Simulation summary

1. InCdIr4Sr4Si2 (I4mm): HSE06 density of states within about 0.4 eV of the Fermi level 0.327 states/eV per atom
2. PtNi3Nb2 (C2): PBEsol density of states within about 0.4 eV of the Fermi level 0.729 states/eV per atom, shear modulus (Hill average) 78.55 GPa, Young's modulus (Hill average) 211.8 GPa, highest zone-centre vibration of the computed cell 280.7 cm⁻¹, energy of mixing from NbPt2 and NbNi2 in the Immm structure -0.167 meV/atom, Poisson's ratio (Hill average) 0.348
3. Ru4V3Zr (Im-3m): LDA (VWN) density of states within about 0.4 eV of the Fermi level 1.540 states/eV per atom, spin polarisation near the Fermi level 14.31 %, largest spin moment on one atom 0.317 μB
4. LaLuSbBi (Cm): PBEsol density of states within about 0.4 eV of the Fermi level 0.195 states/eV per atom, highest zone-centre vibration of the computed cell 142.2 cm⁻¹
5. Y5C (C2/m): HSE12s density of states within about 0.4 eV of the Fermi level 1.051 states/eV per atom
6. TaB2F8 (C2/m): rev-vdW-DF2 density of states within about 0.4 eV of the Fermi level 0.593 states/eV per atom
7. Mo2WTaS8 (P3m1): MVS density of states within about 0.4 eV of the Fermi level 0.173 states/eV per atom
8. WTi3SSe7 (Pm): rVV10 density of states within about 0.4 eV of the Fermi level 0.562 states/eV per atom
9. Cu3AgIn2 (P1): PBEsol density of states within about 0.4 eV of the Fermi level 0.218 states/eV per atom, highest zone-centre vibration of the computed cell 293.7 cm⁻¹
10. Zr3Ta2HfN6 (P-6m2), using the HfTa2Nb3N6 cell parameters: optB86b-vdW density of states within about 0.4 eV of the Fermi level 0.352 states/eV per atom
11. BiLa6Se12 (R-3): optB88-vdW density of states within about 0.4 eV of the Fermi level 0.394 states/eV per atom
12. Ni3Ta4 (P6/mmm): r²SCAN density of states within about 0.4 eV of the Fermi level 0.860 states/eV per atom, highest zone-centre vibration of the computed cell 327.4 cm⁻¹